Compound & Space group & Case & Method & Remark & Result \\
\hline
trigonal K3Li3P2 & P3m1 & - & DFT (r2SCAN) & - & volume 26.0 Å³/atom \\
LaNiGa & P21/c & - & DFT (r2SCAN) & - & density 7.13 g/cm³; energy above competing phases -46 meV/atom; cohesive energy 4.42 eV/atom; states at Fermi level 0.46 per eV per atom \\
VFeCo4Ga2 & R-3m & - & DFT (r2SCAN) & - & density 8.58 g/cm³; energy above competing phases 7 meV/atom; cohesive energy 4.52 eV/atom; states at Fermi level 0.25 per eV per atom \\
tetragonal Ni2MnGa & I4/mmm & (100) surface plane & DFT (r2SCAN) & - & work function 4.55 eV \\
monoclinic MnGa6 & P2_1/m & (010) surface plane & DFT (r2SCAN) & perhaps lowered by a distortion & surface energy 0.78 J/m2 \\
monoclinic CaVSiO5 & P2_1/c & - & r2SCAN+U & - & density 3.66 g/cm³; energy above competing phases -7 meV/atom \\
monoclinic NaV4O8 & Cm & - & r2SCAN+U & - & formation energy -2.44 eV/atom \\
As2Te5 & Fdd2 & - & r2SCAN+rVV10 & - & formation energy 0.11 eV/atom \\